Computed values

With PBEsol on rescaled r²SCAN geometries, we obtain for S trapped at a vacancy of Sc in Al3Sc in Pm-3m (S next to 4 Al and 1 Sc) (remark: not checked against measurements) a ZPE-uncorrected E_bind(S_i–vacancy) with attraction taken as positive of 1.98 eV and a S–vacancy binding energy (relative to interstitial S, positive for attraction, with r2SCAN ZPE correction) of 1.98 eV.